Compound; Symmetry; System; Method; Remark; Result
monoclinic ordered CuGa0.5Al0.5SeS; C2; Si on the Ga site; r²SCAN with HSE06 band edges; further charges may be stable; emission linewidth at 300 K for hole capture by the -1 charge state 0.46 eV
monoclinic Mg3TeSe2; Cc; Li on the Mg site, crystallographic site 4a located at 0.03, 0.24, 0.5; r²SCAN+rVV10 with HSE06 band edges; further charges may be stable; emission linewidth at 300 K for electron capture by the 0 charge state 0.45 eV
double perovskite Sr2YTaO6; -; Ni on the Ta site; r²SCAN with HSE06 band edges; -; emission linewidth at 300 K for hole capture by the -2 charge state 0.64 eV
monoclinic Rb2SrThS4; P2/m; Th on the Sr site; r²SCAN+rVV10 with HSE06 band edges; further charges may be stable; emission linewidth at 300 K for hole capture by the +1 charge state 0.38 eV
wurtzite ZnO; -; Ag on the Zn site; DFT-HSE06; -; emission linewidth at 300 K for electron capture by the 0 charge state 0.56 eV
monoclinic Rb2GeS3; C2/m; Al on the Ge site; r²SCAN+rVV10 with HSE06 band edges; -; emission linewidth at 300 K for electron capture by the 0 charge state 0.49 eV
monoclinic CaMg3GeN4; Cm; Mg monovacancy, crystallographic site 2a located at 0.79, 0, 0.15; r²SCAN with HSE06 band edges; -; emission linewidth at 300 K for electron capture by the -1 charge state 0.45 eV
wurtzite GaN; -; Ga monovacancy; DFT-HSE06; -; emission linewidth at 300 K for electron capture by the 0 charge state 0.42 eV
orthorhombic Lu3B5O12; Pmna; C on the O site, 4g (0.25, 0.66, 0.25); r²SCAN with HSE06 band edges; further charges may be stable; emission linewidth at 300 K for electron capture by the 0 charge state 0.90 eV
monoclinic AgAuCl4; C2/c; Ag monovacancy; r²SCAN+rVV10 with HSE06 band edges; further charges may be stable; emission linewidth at 300 K for electron capture by the 0 charge state 0.32 eV
Ba3V2O8; R-3m; Cl on O's site, site 6c at 0 0 0.33; r²SCAN with HSE06 band edges; further charges may be stable; emission linewidth at 300 K for hole capture by the 0 charge state 0.70 eV
corundum-type Mg4Ta2O9; P-3c1; Ta on the Mg site, 4d site at (1/3, 2/3, 0.31); r²SCAN with HSE06 band edges; -; emission linewidth at 300 K for hole capture by the +2 charge state 0.74 eV
trigonal AgScP2Se6; P-31c; Br on the Se site; r²SCAN+rVV10 with HSE06 band edges; -; emission linewidth at 300 K for electron capture by the 0 charge state 0.48 eV
8H-ZnS; P63mc; Fe on the Zn site, 2b position, fractional coordinates 1/3, 2/3, 0.12; r²SCAN with HSE06 band edges; -; emission linewidth at 300 K for electron capture by the +1 charge state 0.30 eV
hexagonal CsCdBr3; -; Cd on the Cs site; r²SCAN+rVV10 with HSE06 band edges; -; emission linewidth at 300 K for hole capture by the 0 charge state 0.59 eV
hexagonal Sc2(SeO3)3; P63/m; F on the O site, crystallographic site 12i, (x, y, z) = (0.17, 0.75, 0.58); r²SCAN with HSE06 band edges; -; emission linewidth at 300 K for electron capture by the +1 charge state 0.85 eV
monoclinic SrZn2(AsO4)2; P21/c; Li on the Zn site, Wyckoff 4e, x = 0.43, y = 0.07, z = 0.72; r²SCAN with HSE06 band edges; further charges may be stable; emission linewidth at 300 K for electron capture by the 0 charge state 0.74 eV
MnP4; Cc; S on P's site, site 4a at 0.2 0.25 0.44; r²SCAN with HSE06 band edges; further charges may be stable; emission linewidth at 300 K for hole capture by the 0 charge state 0.34 eV
monoclinic AlTaO4; C2/m; Si on the Al site; r²SCAN with HSE06 band edges; further charges may be stable; emission linewidth at 300 K for hole capture by the 0 charge state 0.70 eV
chalcopyrite MgSiAs2; I-42d; As on Si's site; r²SCAN with HSE06 band edges; -; emission linewidth at 300 K for hole capture by the 0 charge state 0.24 eV
orthorhombic Sn2O(CN2); Pccn; Si on the N site; r²SCAN with HSE06 band edges; -; emission linewidth at 300 K for electron capture by the 0 charge state 0.45 eV
rhombohedral MgGeTe2; R-3m; Te on the Ge site; r²SCAN+rVV10 with HSE06 band edges; further charges may be stable; emission linewidth at 300 K for electron capture by the +1 charge state 0.23 eV
alpha-Ga4GeO8; C2/m; Ga on the Ge site; DFT-HSE06; further charges may be stable; emission linewidth at 300 K for electron capture by the 0 charge state 0.71 eV
monoclinic ZnTi(BO3)2; P21/c; Co on the Zn site; r²SCAN with HSE06 band edges; "further charges may be stable; Its formation energy is below zero at every Fermi level, so either the crystal takes up this defect in bulk, or a competing phase that would limit it isn't listed"; emission linewidth at 300 K for electron capture by the +1 charge state 0.64 eV
SrZr(PO4)2; P-1; Sr vacancy; r²SCAN with HSE06 band edges; -; emission linewidth at 300 K for electron capture by the -1 charge state 0.88 eV
tetragonal Sr2MgMoO6; I4/m; Nb on the Mo site; r²SCAN with HSE06 band edges; -; emission linewidth at 300 K for electron capture by the 0 charge state 0.63 eV
tetragonal SrGaAlS4; P4/nbm; Mg on the Al site; r²SCAN with HSE06 band edges; further charges may be stable; emission linewidth at 300 K for electron capture by the 0 charge state 0.47 eV
β-PbO; Pbcm; Co on Pb's site; r²SCAN+rVV10 with HSE06 band edges; -; emission linewidth at 300 K for hole capture by the 0 charge state 0.61 eV
wurtzite BeSe; P63mc; Se vacancy; r²SCAN with HSE06 band edges; further charges may be stable; emission linewidth at 300 K for electron capture by the +1 charge state 0.51 eV
Se2S; C2; O on S's site; r²SCAN+rVV10 with HSE06 band edges; -; emission linewidth at 300 K for hole capture by the -1 charge state 0.47 eV
monoclinic ZrO2; -; O monovacancy, Wyckoff 4e, x = 0.43, y = 0.17, z = 0.66; r²SCAN with HSE06 band edges; further charges may be stable; emission linewidth at 300 K for hole capture by the +1 charge state 0.62 eV
GaSe; C2/m; P on Se's site, site 4i at 0.34 0 0.32; r²SCAN+rVV10 with HSE06 band edges; -; emission linewidth at 300 K for electron capture by the 0 charge state 0.33 eV